Calculated properties

C14H9F5N2O2 (P21) / r²SCAN+rVV10 / ΔHf -0.48 eV atom⁻¹
C₁₂H₁₆Br₂CuN₈ (C2/c) / r²SCAN+rVV10 / ΔHf -0.12 eV atom⁻¹
Sr2Pt4AgSi3 (P-4m2) / DFT (r2SCAN) / ΔHf -0.83 eV atom⁻¹
TcO₂F (Imma) / DFT (r2SCAN) / ΔHf -1.83 eV atom⁻¹
PaCe₄O₁₀ (I4/m) / DFT (r2SCAN) / ΔHf -3.84 eV atom⁻¹
TaLiSeS (P6₃mc) / DFT (r2SCAN) / ΔHf -1.29 eV atom⁻¹
PdAgF₅ (Immm) / DFT (r2SCAN) / ΔHf -1.42 eV atom⁻¹
Ga₂Y₃Si₂ (C2/m) / DFT (r2SCAN) / ΔHf -0.78 eV atom⁻¹
K2CaNiF6 (Fm-3m) / r²SCAN+U / ΔHf -3.19 eV atom⁻¹
VHfCAs (P3̄m1) / DFT (r2SCAN) / ΔHf -0.83 eV atom⁻¹
C₆H₁₆N₂O₆ (P2₁) / r²SCAN+rVV10 / ΔHf -0.60 eV atom⁻¹
Sr3UO2(TeO3)4 (C2/c) / DFT (r2SCAN) / ΔHf -2.22 eV atom⁻¹